At the rVV10 level, Al2Sn4O11 [P-1] shows a density of 5.279 g/cm^3, a mean NN distance of 1.952 Å, a lattice constant a of 4.087 Å, a unit-cell edge length b of 5.603 Å, a c of 10.58 Å and an average distance d_avg from Sn to the 4 nearest atoms of 2.084 Å.
At the DFT (PBEsol) level, HfZrCN [Pmm2] shows a bulk modulus B_0 of 254 GPa.
At the MACE-MPA-0+D3(BJ) (machine-learned potential) level, Sn3S4Se2 [P3m1] shows a lowest optical phonon frequency at Γ (imaginary shown as negative) of 19.94 1/cm.
At the r2SCAN meta-GGA level, GaAl2P3 [Imm2] (-2% uniaxial deformation along [100]) shows a lowest optical phonon frequency at Γ (imaginary shown as negative) of 121.2 1/cm, an average lattice thermal conductivity at 300 K of 47.64 W/(m·K) and an isotopically pure lattice thermal conductivity κ_pure at 300 K, averaged over x, y and z of 48.93 W/(m·K).
According to PET-OMat-S+D3(BJ) (machine-learned potential), SrMgSSe [R3m] has an atomic volume of 23.1 Å3/atom.
According to r2SCAN meta-GGA, Ca2AuGa3 [Cm] (-1.6% uniaxial deformation along [001]) (remark: without LO-TO splitting) has a highest optical phonon frequency at Γ of 220 1/cm.
At the r²SCAN+D3(BJ) level, silicon(II) sulfide (SiS) [Cmc21] (ε_biax = +1% in the (010) plane) shows a calculated minimum direct band gap of 0.287 eV.
According to DFT (PBEsol), TaNbCuAl3 [R3m] has an isotropic shear modulus μ (Hill approximation) of 124.6 GPa, a Hill Young's modulus E_H of 299.3 GPa, a C11 of 324.7 GPa, a C12 of 73.77 GPa, a C13 of 87.52 GPa and a C33 of 357.4 GPa.